Relaxed structures from a DFT study of these cases:
- an O vacancy with added H near the interface of Al2O3 on In0.5Ga0.5As(110)
- an O vacancy near the interface of Al2O3 on In0.5Ga0.5As(110)

They can include metastable forms and reference structures, such as a clean host or a free molecule. Learned potentials proposed many of the starting structures, and made any amorphous part.

A periodic cell (Al60As54Ga30H5In24O89, net moment 1 μB), relaxed in r2SCAN:
262
Lattice="11.849 0 0 0 12.4576 0 0.4713 -0.3127 30.4117" pbc="T T T"
As 1.637 4.119 0.144
As 7.358 8.256 0.15
As 1.611 8.23 0.182
As 1.622 12.43 0.312
As 7.82 4.147 0.429
Ga 3.071 6.186 0.485
Ga 9.071 1.899 0.63
Ga 8.899 6.454 0.649
Ga 8.928 10.03 0.7
Ga 2.724 10.293 0.806
As 7.724 12.282 0.787
Ga 2.74 2.088 0.861
H 8.524 12.296 2.074
In 0.202 4.131 2.346
In 0.255 8.224 2.425
In 6.045 8.211 2.432
In 6.099 4.172 2.472
In 0.145 12.355 2.481
As 10.469 2.031 2.621
As 4.442 2.124 2.61
As 4.416 6.169 2.572
As 10.422 6.204 2.557
As 10.422 10.242 2.624
As 4.394 10.256 2.595
In 5.824 12.403 2.664
Ga 8.969 2.023 4.624
As 1.669 4.125 4.564
As 7.635 4.112 4.6
Ga 3.099 6.161 4.646
Ga 9.006 6.192 4.619
As 1.718 8.226 4.605
As 7.601 8.243 4.565
Ga 8.959 10.317 4.624
As 1.71 12.403 4.602
As 7.571 12.406 4.646
Ga 3.038 2.062 4.673
Ga 3.049 10.312 4.675
In 11.925 4.106 6.647
In 11.924 8.256 6.643
In 6.001 -0.035 6.746
In 11.935 -0.043 6.654
As 4.403 2.043 6.738
As 10.33 2.024 6.691
In 6.025 4.106 6.684
As 4.416 6.168 6.723
As 10.333 6.182 6.704
In 6.016 8.241 6.663
As 4.426 10.327 6.716
As 10.332 10.34 6.666
As 1.667 -0.04 8.743
As 1.649 8.264 8.741
Ga 8.959 10.345 8.717
As 7.6 -0.034 8.809
Ga 8.968 2.036 8.766
Ga 3.011 2.052 8.797
As 1.636 4.116 8.764
As 7.606 4.107 8.777
Ga 3.012 6.187 8.759
Ga 8.967 6.186 8.777
As 7.608 8.259 8.75
Ga 3.025 10.333 8.755
In 11.902 -0.037 10.804
In 5.986 4.112 10.841
As 4.394 6.186 10.803
In 5.996 8.248 10.822
In 11.901 8.271 10.825
As 4.424 10.335 10.787
As 10.289 10.346 10.778
In 5.97 -0.014 10.872
As 10.298 2.044 10.855
As 4.375 2.052 10.873
In 11.909 4.114 10.871
As 10.298 6.186 10.877
As 1.742 -0.057 12.826
Ga 8.814 10.368 12.762
Ga 8.875 2.05 12.897
As 1.708 4.138 12.93
Ga 3.06 6.217 12.87
Ga 8.883 6.179 12.93
As 1.694 8.287 12.869
Ga 3.118 10.332 12.866
As 7.485 0 12.997
Ga 3.045 2.049 12.975
As 7.483 4.117 12.993
As 7.51 8.249 12.957
In 11.803 -0.058 14.686
As 10.236 10.34 14.711
As 10.397 2.092 14.844
As 10.337 6.189 14.942
In 11.857 8.318 14.871
In 11.973 4.146 15.003
As 4.277 6.219 15.024
As 4.451 10.4 14.954
In 5.838 4.095 15.098
In 5.969 8.263 15.121
As 4.282 1.987 15.172
In 6.126 0.024 15.309
Ga 2.499 6.429 16.761
Ga 2.813 10.218 16.764
Ga 8.981 10.567 16.789
As 1.368 -0.157 16.923
As 7.82 3.988 16.893
Ga 8.973 6.157 16.992
Ga 9.35 1.934 17.053
Ga 2.629 2.027 17.067
As 1.176 8.411 17.142
As 7.668 8.275 17.182
As 7.726 0.123 17.424
As 1.332 4.22 17.356
H 3.668 10.273 18.095
H 7.151 3.966 18.246
O 10.582 2.573 18.428
O 3.533 6.633 18.355
Al 11.323 11.336 18.503
H 10.654 9.691 18.588
O 9.904 5.487 18.827
O 3.352 1.441 18.851
Al 11.107 4.196 18.974
O 5.026 4.066 19.126
O 10.437 0.139 19.221
Al 2.139 0.073 19.312
Al 3.83 5.282 19.433
Al 3.914 7.86 19.581
Al 7.134 8.594 19.636
O 5.205 9.053 19.57
O 0.868 11.046 19.584
O 8.153 10.032 19.749
O 5.998 11.728 19.732
Al 11.086 1.58 19.949
O 8.841 7.741 19.911
Al 9.886 9.155 19.944
Al 4.072 2.642 19.96
O 2.847 4.041 20.233
O 1.08 1.26 20.258
Al 9.036 6.08 20.26
Al 4.846 10.65 20.312
O 3.184 11.313 20.344
O 5.984 2.291 20.41
Al 6.284 4.018 20.4
O 2.369 8.376 20.384
O 7.382 5.42 20.522
O 0.874 5.728 20.534
O 4.591 6.508 20.506
Al 1.906 10.093 20.57
Al 6.348 0.619 20.672
O 10.9 3.534 20.666
O 11.367 8.45 20.86
Al 0.914 7.372 21.019
O 10.15 10.593 21.048
Al 8.503 11.2 20.963
O 8.073 0.476 21.11
O 6.758 7.999 21.384
Al 1.765 4.592 21.523
O 3.582 2.057 21.631
Al 6.005 6.354 21.59
O 10.65 1.163 21.729
Al 1.874 1.739 21.76
O 5.514 4.509 21.923
O 9.891 5.926 21.863
O 5.375 0.397 22.09
Al 11.291 9.894 22.148
O 5.048 10.211 22.086
Al 10.268 4.18 22.205
O 1.269 9.971 22.216
Al 8.989 1.412 22.26
O 1.182 3.166 22.493
O 7.814 10.513 22.485
O 8.766 3.153 22.616
Al 6.513 9.286 22.565
O 2.717 5.399 22.774
O 0.664 7.079 22.826
O 1.437 0.484 22.962
Al 4.879 1.942 22.962
Al 10.71 7.133 23.026
Al 11.487 0.4 23.085
O 5.266 6.611 23.166
Al 4.816 11.61 23.237
O 10.508 8.844 23.346
Al 4.432 5.019 23.367
O 11.126 11.229 23.441
O 8.972 0.433 23.737
O 11.191 4.36 23.7
Al 2.031 9.639 23.782
O 6.504 1.958 23.905
O 2.963 8.16 23.88
O 4.326 3.383 24.021
Al 2.05 6.583 23.969
O 4.127 0.722 24.132
Al 7.625 3.312 24.125
Al 7.986 11.395 24.058
O 6.193 8.748 24.2
O 3.268 10.878 24.165
O 6.276 11.67 24.248
Al 0.519 2.979 24.285
O 11.221 1.56 24.379
Al 4.607 7.644 24.426
Al 2.388 0.542 24.479
O 10.158 6.638 24.627
O 6.894 4.736 24.682
Al 10.775 10.029 24.714
O 3.712 6.008 24.947
O 2.105 2.222 24.952
O 0.77 9.668 24.992
O 8.919 10.284 25.044
Al 9.567 1.295 25.233
Al 6.052 0.683 25.277
Al 11.285 5.304 25.265
O 8.861 2.929 25.358
O 0.977 6.353 25.431
Al 3.734 2.775 25.558
O 12.132 3.812 25.858
Al 6.614 8.516 25.92
O 7.759 0.452 25.969
Al 3.376 11.015 25.999
O 2.119 -0.196 26.057
O 7.572 7.003 26.07
Al 9.326 6.997 26.164
O 4.888 8.17 26.156
O 5.046 1.789 26.341
Al 6.883 5.316 26.312
O 4.969 11.446 26.372
O 10.83 10.283 26.484
O 3.045 3.972 26.734
Al 3.849 5.591 26.682
O 10.261 5.624 26.782
Al 0.729 9.919 26.835
O 10.131 1.416 26.889
O 2.589 9.702 26.879
Al 9.022 10.072 26.856
O 7.181 9.803 26.981
Al 9.034 3.054 27.165
Al 1.371 3.651 27.248
O 5.433 5.43 27.16
Al 1.243 6.789 27.169
O 9.494 8.329 27.308
O 7.792 4.321 27.486
O 2.961 6.947 27.459
O 12.21 8.243 27.62
Al 3.807 8.549 27.552
Al 7.957 0.338 27.738
Al 5.797 10.722 27.748
Al 1.814 0.319 27.828
O 0.989 1.964 27.823
O 0.798 5.242 27.97
O 0.569 11.452 27.988
O 9.11 11.469 28.008
Al 5.003 1.209 28.097
O 6.327 -0.122 28.332
O 3.436 0.561 28.293
Al 11.133 1.845 28.256
O 8.069 1.997 28.265
O 10.445 3.49 28.341
Al 10.913 5.187 28.373
O 4.793 9.556 28.546
Al 10.716 8.226 28.639
Al 6.98 3.336 28.84
Al 10.775 11.466 28.779
O 5.46 2.587 29.017
O 10.552 6.58 29.377
O 10.733 0.694 29.509
O 10.612 9.797 29.492
H 4.617 5.883 29.755

A periodic cell (Al60As54Ga30H5In24O89, charge +3), relaxed in r2SCAN:
262
Lattice="11.849 0 0 0 12.4576 0 0.4713 -0.3127 30.4117" pbc="T T T"
As 1.583 4.101 0.159
As 1.546 8.209 0.2
As 7.336 8.242 0.159
As 1.544 12.409 0.338
As 7.783 4.104 0.408
Ga 3.015 6.174 0.501
Ga 9.048 1.881 0.633
Ga 8.861 6.416 0.638
Ga 8.909 10.011 0.724
Ga 2.662 10.275 0.813
As 7.698 12.265 0.783
Ga 2.65 2.066 0.913
H 8.486 12.282 2.077
In 0.151 4.134 2.358
In 0.199 8.216 2.444
In 6.01 8.211 2.435
In 6.05 4.164 2.456
In 0.099 12.349 2.518
As 10.431 2.029 2.635
As 4.393 2.117 2.624
As 4.378 6.172 2.581
As 10.367 6.197 2.57
As 4.351 10.251 2.593
As 10.382 10.239 2.671
In 5.781 12.398 2.651
As 1.672 -0.036 4.635
As 7.533 -0.032 4.64
Ga 8.921 2.046 4.621
As 1.637 4.147 4.572
As 7.585 4.132 4.599
Ga 8.954 6.21 4.624
As 1.677 8.244 4.622
As 7.561 8.266 4.584
Ga 2.997 2.08 4.686
Ga 3.063 6.185 4.653
Ga 3.007 10.329 4.667
Ga 8.915 10.338 4.666
In 11.885 4.151 6.636
In 5.961 0 6.72
In 11.891 -0.002 6.674
As 10.292 2.07 6.696
In 5.982 4.148 6.677
As 4.385 6.216 6.742
As 10.29 6.22 6.72
In 5.985 8.284 6.674
In 11.879 8.295 6.65
As 4.39 10.363 6.713
As 10.291 10.38 6.737
As 4.37 2.08 6.757
Ga 2.98 10.39 8.723
As 1.63 0.019 8.777
As 7.576 0.027 8.79
Ga 2.969 2.117 8.79
Ga 8.929 2.104 8.752
As 1.614 4.186 8.758
As 7.56 4.17 8.791
Ga 8.931 6.237 8.784
Ga 2.983 6.257 8.761
As 1.607 8.325 8.763
As 7.584 8.316 8.782
Ga 8.923 10.405 8.794
In 11.868 0.038 10.829
In 5.907 0.069 10.785
As 10.289 2.13 10.839
In 11.904 4.187 10.848
As 4.357 6.291 10.838
In 5.991 8.331 10.844
In 11.848 8.347 10.824
As 4.393 10.399 10.754
As 4.341 2.143 10.887
In 5.957 4.21 10.858
As 10.283 6.251 10.899
As 10.254 10.427 10.921
Ga 3.068 10.396 12.782
As 1.699 -0.001 12.886
As 7.48 0.151 12.889
Ga 8.896 2.182 12.862
As 1.701 4.199 12.93
Ga 3.016 6.287 12.881
Ga 8.911 6.319 12.949
As 1.609 8.392 12.916
Ga 8.759 10.499 12.893
Ga 3.041 2.096 12.979
As 7.516 4.251 13.004
As 7.506 8.355 13.017
In 11.859 0.05 14.837
As 10.46 2.227 14.808
As 4.502 10.436 14.802
In 11.99 4.324 14.986
As 4.24 6.267 15.023
In 11.931 8.461 15.049
In 6.152 0.033 15.133
In 5.858 4.175 15.059
As 10.322 6.376 15.051
In 5.952 8.258 15.148
As 4.347 2.057 15.174
As 9.877 10.783 15.158
Ga 2.895 10.471 16.583
Ga 2.534 6.527 16.793
As 8.363 12.108 16.777
As 7.804 3.903 16.913
As 1.519 0.065 17.029
Ga 9.46 2.037 17.001
Ga 2.718 2.215 17.051
Ga 8.959 6.082 17.095
As 1.323 4.347 17.345
As 7.47 8.038 17.322
As 1.359 8.676 17.287
Ga 9.289 9.771 17.39
H 4.132 11.035 17.651
H 7.199 3.853 18.289
O 3.566 6.637 18.365
O 10.502 2.736 18.496
O 3.681 1.576 18.714
Al 3.909 -0.192 18.779
O 9.927 5.691 18.873
Al 11.147 4.391 19.002
Al 0.51 -0.07 19.197
O 10.612 0.313 19.236
O 5.151 4.153 19.154
Al 3.911 5.314 19.449
O 5.578 12.116 19.366
O 5.19 8.996 19.453
Al 3.912 7.851 19.611
Al 10.189 9.12 19.63
H 10.205 12.037 19.732
Al 7.049 8.574 19.773
Al 4.213 2.738 19.961
O 8.827 8.015 19.983
Al 10.904 1.944 20.128
O 0.615 10.95 20.122
O 3.418 11.101 20.097
O 0.864 1.402 20.207
O 2.918 4.049 20.189
O 7.146 10.298 20.224
Al 9.032 6.305 20.317
Al 5.256 10.553 20.316
O 6.095 2.34 20.387
Al 6.405 4.081 20.438
O 2.411 8.38 20.383
O 7.437 5.523 20.526
O 0.95 5.75 20.503
Al 6.341 0.65 20.586
O 4.588 6.53 20.557
Al 2.049 10.123 20.618
O 10.911 3.714 20.679
O 11.483 8.478 20.667
O 9.944 10.52 20.768
Al 0.989 7.398 21.024
O 8.004 0.361 21.1
Al 8.351 11.054 21.228
O 3.651 2.02 21.538
Al 1.844 4.609 21.499
O 6.757 7.963 21.496
Al 1.917 1.728 21.617
O 10.367 1.289 21.725
Al 5.983 6.359 21.662
O 5.344 0.237 21.938
O 5.58 4.534 21.931
O 9.929 6.078 21.865
Al 11.368 10.02 21.884
O 5.096 10.12 22.081
Al 10.278 4.329 22.223
O 1.359 9.873 22.226
Al 8.584 1.495 22.398
O 1.236 3.158 22.382
O 8.832 3.337 22.601
Al 6.562 9.262 22.707
O 1.431 0.485 22.811
O 2.775 5.325 22.817
O 0.72 7.093 22.811
O 7.86 10.486 22.777
Al 11.434 0.492 22.91
Al 4.991 1.844 22.879
Al 10.772 7.228 23.047
O 10.571 8.947 23.142
O 6.819 2.028 23.204
O 5.27 6.576 23.236
O 11.092 11.298 23.217
Al 4.759 11.527 23.162
Al 4.53 4.949 23.458
O 11.298 4.46 23.646
Al 2.024 9.541 23.786
O 8.976 0.491 23.857
O 4.138 0.653 24.035
O 4.483 3.251 24.009
Al 7.628 3.404 24.017
Al 2.092 6.524 23.989
O 2.986 8.095 23.966
O 3.249 10.817 24.133
O 11.351 1.641 24.241
Al 0.639 3.053 24.179
O 6.149 11.603 24.22
O 6.162 8.694 24.306
Al 2.368 0.514 24.369
Al 7.913 11.518 24.362
Al 4.618 7.582 24.516
O 10.211 6.733 24.637
Al 10.75 10.082 24.582
O 6.75 4.676 24.715
O 2.158 2.21 24.835
O 0.74 9.702 24.944
O 3.746 5.909 25.003
Al 9.815 1.483 25.095
O 8.903 10.25 25.074
O 8.821 2.936 25.296
Al 11.322 5.328 25.253
O 1.004 6.346 25.435
Al 3.762 2.697 25.526
Al 5.722 0.163 25.602
O 12.172 3.799 25.785
O 2.113 -0.199 25.981
O 7.487 0.111 25.991
Al 6.601 8.447 26.016
Al 3.256 10.915 25.961
O 7.577 6.939 26.092
Al 9.337 6.994 26.176
O 4.877 8.09 26.255
O 4.961 1.612 26.353
Al 6.855 5.276 26.35
O 10.813 10.246 26.405
O 4.866 11.261 26.428
O 3.058 3.875 26.724
Al 3.847 5.51 26.748
O 10.261 5.593 26.741
O 10.118 1.406 26.793
Al 0.661 9.857 26.803
O 2.526 9.614 26.869
Al 9.04 10.031 26.863
Al 8.979 2.988 27.122
O 7.149 9.753 27.059
Al 1.362 3.606 27.21
O 5.429 5.363 27.243
Al 1.222 6.743 27.191
O 9.476 8.302 27.343
O 7.781 4.264 27.477
O 2.934 6.865 27.503
O 12.17 8.193 27.614
Al 3.745 8.475 27.608
Al 7.868 0.225 27.726
Al 1.766 0.283 27.766
O 0.953 1.925 27.761
O 0.767 5.176 27.947
Al 5.745 10.6 27.867
O 0.535 11.419 27.947
O 9.105 11.439 28.002
Al 4.92 1.165 28.182
Al 11.098 1.809 28.21
O 7.989 1.907 28.162
O 3.371 0.47 28.301
O 10.39 3.439 28.289
Al 10.875 5.132 28.348
O 6.224 -0.199 28.364
O 4.698 9.479 28.639
Al 10.699 8.184 28.673
Al 6.951 3.279 28.818
Al 10.763 11.44 28.799
O 5.418 2.563 29.019
O 10.52 6.519 29.366
O 10.701 0.68 29.475
O 10.603 9.77 29.507
H 4.565 5.875 29.776

A periodic cell (Al60As54Ga30H5In24O89, charge +3), relaxed in r2SCAN:
262
Lattice="11.849 0 0 0 12.4576 0 0.4713 -0.3127 30.4117" pbc="T T T"
As 1.603 4.098 0.155
As 1.567 8.203 0.203
As 7.342 8.24 0.183
As 1.563 12.404 0.329
As 7.788 4.096 0.423
Ga 3.041 6.169 0.502
Ga 9.051 1.874 0.652
Ga 8.865 6.417 0.667
Ga 8.914 10.012 0.745
Ga 2.678 10.271 0.818
As 7.699 12.26 0.791
Ga 2.674 2.061 0.908
H 8.485 12.277 2.086
In 0.176 4.123 2.362
In 6.07 4.154 2.486
In 0.222 8.204 2.451
In 6.025 8.203 2.463
In 0.125 12.343 2.519
As 10.451 2.02 2.644
As 4.41 2.108 2.629
As 4.396 6.161 2.59
As 10.389 6.185 2.582
As 4.367 10.244 2.599
As 10.407 10.232 2.674
In 5.798 12.39 2.676
As 1.698 -0.048 4.637
Ga 8.953 2.032 4.646
As 1.66 4.132 4.58
As 7.616 4.117 4.622
Ga 8.985 6.195 4.645
As 1.703 8.228 4.63
As 7.592 8.251 4.598
As 7.564 -0.046 4.654
Ga 3.023 2.068 4.696
Ga 3.089 6.168 4.666
Ga 3.032 10.316 4.678
Ga 8.947 10.323 4.677
In 5.999 -0.017 6.739
In 11.924 -0.017 6.682
As 10.322 2.053 6.729
In 6.023 4.129 6.711
In 11.918 4.131 6.655
As 10.324 6.201 6.738
In 6.021 8.265 6.694
In 11.916 8.274 6.668
As 4.427 10.345 6.717
As 10.329 10.361 6.742
As 4.408 2.064 6.761
As 4.422 6.195 6.75
Ga 3.025 10.366 8.73
As 1.679 0 8.771
As 7.618 0.002 8.805
Ga 3.015 2.098 8.798
Ga 8.968 2.083 8.802
As 1.655 4.162 8.771
As 7.601 4.15 8.83
Ga 3.03 6.23 8.776
Ga 8.976 6.216 8.812
As 1.655 8.299 8.774
As 7.626 8.292 8.798
Ga 8.968 10.38 8.803
In 5.955 0.042 10.805
In 11.921 0.023 10.821
In 11.909 8.314 10.843
As 4.439 10.368 10.759
As 4.397 2.123 10.89
As 10.336 2.107 10.902
In 6.014 4.187 10.916
In 11.954 4.161 10.87
As 10.334 6.226 10.924
As 4.399 6.26 10.857
In 6.036 8.3 10.864
As 10.32 10.4 10.911
Ga 3.098 10.353 12.778
As 1.776 -0.016 12.854
As 7.548 0.121 12.892
Ga 3.061 6.243 12.903
Ga 8.832 10.472 12.881
Ga 3.116 2.085 12.989
Ga 8.96 2.151 12.956
As 1.738 4.162 12.959
Ga 8.973 6.286 12.988
As 1.639 8.35 12.959
As 7.577 8.333 13.019
As 7.584 4.222 13.065
In 11.914 0.044 14.768
As 4.567 10.409 14.77
As 10.479 2.174 14.981
In 12.023 4.273 15.023
As 4.359 6.229 15.006
In 11.867 8.478 15.047
In 6.223 -0.024 15.129
As 10.354 6.322 15.106
In 6.024 8.239 15.142
As 9.984 10.707 15.115
As 4.466 2.05 15.164
In 6.024 4.139 15.199
Ga 2.972 10.503 16.537
Ga 2.638 6.518 16.723
As 8.423 11.995 16.726
As 1.635 0.153 16.918
Ga 2.821 2.314 16.999
As 7.976 3.716 17.079
Ga 9.016 5.974 17.177
As 1.457 8.695 17.191
As 1.431 4.416 17.325
Ga 9.837 1.83 17.357
As 7.475 7.933 17.351
Ga 9.209 9.735 17.392
H 4.137 10.997 17.683
H 7.326 3.817 18.45
O 3.559 6.68 18.362
O 10.769 3.051 18.557
Al 3.844 -0.156 18.744
O 3.664 1.62 18.71
H 0.629 10.21 18.723
Al 0.372 0.09 18.941
O 10.575 0.654 18.893
O 10.002 5.807 18.983
O 5.113 4.178 19.135
Al 11.349 4.638 19.246
Al 3.888 5.345 19.431
O 5.148 9.035 19.45
O 5.519 12.147 19.351
O 0.682 10.831 19.508
Al 3.881 7.881 19.609
Al 10.123 9.145 19.63
Al 7.011 8.603 19.77
Al 4.172 2.772 19.964
O 8.777 8.061 20.05
Al 10.93 2.03 20.101
O 3.355 11.134 20.094
O 0.845 1.28 20.233
O 2.874 4.101 20.191
O 7.129 10.336 20.199
Al 5.224 10.596 20.297
O 6.036 2.375 20.406
Al 6.371 4.112 20.41
O 0.782 5.695 20.438
Al 8.991 6.35 20.359
O 2.344 8.368 20.395
O 7.398 5.56 20.548
Al 2.001 10.121 20.537
Al 6.291 0.685 20.565
O 4.541 6.561 20.56
O 11.44 8.509 20.665
O 10.934 3.744 20.814
O 9.973 10.535 20.794
Al 0.899 7.375 20.983
O 7.954 0.408 21.073
Al 8.363 11.12 21.166
O 3.599 2.043 21.533
Al 1.773 4.581 21.495
O 6.698 8 21.491
Al 1.883 1.683 21.629
O 10.341 1.275 21.674
Al 5.945 6.387 21.655
O 5.295 0.27 21.919
O 5.518 4.561 21.902
O 9.863 6.09 21.919
Al 11.193 9.952 21.993
O 1.216 10.048 22.113
O 5.066 10.158 22.059
Al 10.218 4.342 22.29
Al 8.567 1.513 22.366
O 1.217 3.131 22.389
O 8.789 3.337 22.625
Al 6.548 9.319 22.682
O 7.859 10.539 22.732
O 1.372 0.463 22.832
O 2.69 5.374 22.767
O 0.655 7.106 22.765
Al 11.364 0.487 22.904
Al 4.952 1.878 22.862
Al 10.713 7.19 23.1
Al 4.727 11.562 23.136
O 6.763 2.04 23.216
O 5.216 6.593 23.227
O 10.484 8.902 23.229
O 10.992 11.293 23.255
Al 4.452 4.978 23.409
O 11.284 4.483 23.671
Al 1.937 9.618 23.694
O 8.942 0.524 23.839
O 2.907 8.158 23.878
O 4.11 0.68 24.032
O 4.419 3.292 23.988
Al 7.58 3.397 24.033
Al 2.035 6.563 23.974
O 3.181 10.862 24.082
O 11.3 1.656 24.224
Al 0.606 3.05 24.188
O 6.117 11.614 24.195
O 6.124 8.726 24.27
Al 7.883 11.547 24.334
Al 2.335 0.511 24.369
Al 4.55 7.64 24.462
Al 10.682 10.098 24.63
O 6.726 4.689 24.714
O 10.156 6.701 24.679
O 2.12 2.206 24.836
O 0.69 9.738 24.903
O 3.646 5.964 24.956
Al 9.772 1.501 25.094
O 8.854 10.282 25.085
O 8.786 2.954 25.31
Al 11.285 5.319 25.293
O 0.947 6.372 25.426
Al 3.725 2.711 25.51
Al 5.683 0.187 25.572
O 12.14 3.793 25.802
Al 3.214 10.912 25.927
O 2.076 -0.201 25.977
O 7.449 0.137 25.969
Al 6.547 8.457 25.983
O 7.529 6.954 26.09
Al 9.284 6.982 26.213
O 4.811 8.126 26.203
O 4.933 1.637 26.337
Al 6.811 5.285 26.346
O 10.769 10.226 26.427
O 4.823 11.274 26.389
O 3.021 3.897 26.698
Al 3.789 5.539 26.698
O 10.086 1.41 26.789
O 10.219 5.586 26.779
O 2.481 9.617 26.837
Al 0.628 9.864 26.797
Al 8.98 10.027 26.876
O 7.098 9.754 27.04
Al 8.945 3.007 27.133
Al 1.339 3.608 27.225
O 5.368 5.412 27.195
Al 1.18 6.754 27.191
O 9.428 8.301 27.363
O 7.728 4.275 27.489
O 2.891 6.88 27.484
O 12.133 8.204 27.613
Al 3.702 8.487 27.585
Al 7.833 0.237 27.706
Al 1.739 0.283 27.767
O 0.925 1.925 27.764
Al 5.698 10.617 27.836
O 0.739 5.184 27.947
O 0.501 11.421 27.935
O 9.063 11.444 27.997
Al 4.893 1.185 28.165
Al 11.068 1.808 28.206
O 7.964 1.913 28.165
O 6.186 -0.187 28.334
O 3.348 0.486 28.279
O 10.363 3.439 28.299
Al 10.853 5.131 28.378
O 4.657 9.492 28.607
Al 10.667 8.192 28.682
Al 6.934 3.277 28.843
Al 10.728 11.442 28.792
O 5.393 2.572 29.019
O 10.514 6.528 29.383
O 10.682 0.676 29.47
O 10.58 9.779 29.506
H 4.591 5.871 29.777
